DFT results

formula & symmetry & system & method & result \\
\hline
NaH$_{2}$AlCO$_{5}$ & #74 & neutral C-site vacancy, cell size N$_{atoms}$ = 40 & LDA & average outward relaxation of the first-neighbor shell around the defect -0.428 angstrom; max. displacement of host atoms 1.402 angstrom \\
magnesium zinc oxide MgZnO$_{2}$ & #123 & - & PBE & polycrystalline transverse sound velocity 4.160 km s⁻¹; Debye temperature (elastic) 641.3 K \\